the gas-phase dissociative ionization e⁻ + AsH2(OSiMe3) → AsH2 + OSiMe3⁺ (rearranged) + 2 e⁻ was studied in CCSD(T)//ωB97X-D3(BJ) (remark: not checked against measurements), where its E_th (thermochemical, 0 K) equals 9.51 eV.
the gas-phase ion-pair formation e⁻ + Cu(dmap)2 → Cu(dmap)⁻ + dmap⁺ (rearranged) + e⁻ (dmap: 1-dimethylamino-2-propoxo) was studied in PBE0-D3(BJ)//ωB97X-D3(BJ) (remark: not checked against measurements), where its E_th (thermochemical, 0 K) equals 8.10 eV.
Within PBE0-D3(BJ)//ωB97X-D3(BJ), the gas-phase ion-pair formation e⁻ + SnCl(NMe2)2 → SnCl(NMe2)⁺ + NMe2⁻ + e⁻ (remark: not checked against measurements; a structure keeps a stray imaginary mode) is found to have an E_th (thermochemical, 0 K) of 8.05 eV.
the reaction Si₅H₁₂(g) + e⁻ → Si(SiH₃)₃⁺(g) + SiH₃(g) + 2e⁻ was studied in B2GP-PLYP-D3(BJ)//ωB97X-D3(BJ) (remark: not checked against measurements), where its E_th (thermochemical, 0 K) equals 10.28 eV.
Within B2GP-PLYP-D3(BJ)//ωB97X-D3(BJ), the gas-phase ion-pair formation e⁻ + Ge(dmamp)2 → Ge(dmamp)⁺ + dmamp⁻ + e⁻ (dmamp: 1-dimethylamino-2-methyl-2-propoxo) (remark: not checked against measurements) is found to have an E_th (thermochemical, 0 K) of 7.35 eV.
Within ωB97M-V//ωB97X-D3(BJ), the gas-phase ion-pair formation e⁻ + AlMe(OtBu) → AlMe⁺ + OtBu⁻ + e⁻ (remark: not checked against measurements) is found to have an E_th (thermochemical, 0 K) of 9.24 eV.
the gas-phase ion-pair formation e⁻ + Rh(Me-amd)(C2H4)2 → Rh(C2H4)2⁺ + Me-amd⁻ + e⁻ (Me-amd: N,N'-dimethylacetamidinato) was studied in r2SCAN-D4//ωB97X-D3(BJ) (remark: not checked against measurements; a ground state's spin is unsure), where its E_th (thermochemical, 0 K) equals 8.52 eV.
the gas-phase dissociative electron attachment e⁻ + SiEtCl → SiEt + Cl⁻ was studied in PBE0-D3(BJ)//ωB97X-D3(BJ) (remark: not checked against measurements), where its E_th (thermochemical, 0 K) equals 0.98 eV.
the gas-phase dissociative electron attachment e⁻ + SnH3(SMe) → SnH2(SMe) + H⁻ was studied in ωB97M-V//ωB97X-D3(BJ) (remark: not checked against measurements), where its E_th (thermochemical, 0 K) equals 2.32 eV.
Within r2SCAN-D4//ωB97X-D3(BJ), the electron-impact fragmentation of TeOF₄ gas into the cation TeF₄⁺ and the atomic anion O⁻ (remark: not checked against measurements) is found to have an E_th (thermochemical, 0 K) of 12.36 eV.
Within r2SCAN-D4//ωB97X-D3(BJ), the gas-phase dissociative ionization e⁻ + GeH(NMe2)2 → GeH(NMe2) + NMe2⁺ + 2 e⁻ (remark: not checked against measurements; a ground state's spin is unsure; the ion is taken intact, though it has a lower isomer) is found to have an E_th (thermochemical, 0 K) of 9.87 eV.
Within CCSD(T)//ωB97X-D3(BJ), the gas-phase dissociative ionization e⁻ + AlMe(nBu) → AlMe⁺ + nBu + 2 e⁻ (remark: not checked against measurements) is found to have an E_th (thermochemical, 0 K) of 9.49 eV.
Within CCSD(T)//ωB97X-D3(BJ), the gas-phase DEA pathway from Lu(OH)₂ to the fragment anion OH⁻ and its neutral counterpart Lu(OH) (remark: not checked against measurements) is found to have an E_th (thermochemical, 0 K) of 2.65 eV.
the gas-phase electron-impact dissociative ionization e + TaClBr₃ → TaClBr₂⁺ + Br + 2e was studied in r2SCAN-D4//ωB97X-D3(BJ) (remark: not checked against measurements), where its E_th (thermochemical, 0 K) equals 11.13 eV.
Within PBE0-D3(BJ)//ωB97X-D3(BJ), the gas-phase dissociative ionization e⁻ + GaMe2(OH) → GaMe(OH) + CH3⁺ + 2 e⁻ (remark: not checked against measurements) is found to have an E_th (thermochemical, 0 K) of 13.06 eV.
the gas-phase ion-pair formation e⁻ + ZrF4(OMe2) → ZrF4⁻ + Me2O⁺ + e⁻ was studied in B2GP-PLYP-D3(BJ)//ωB97X-D3(BJ) (remark: not checked against measurements), where its E_th (thermochemical, 0 K) equals 10.20 eV.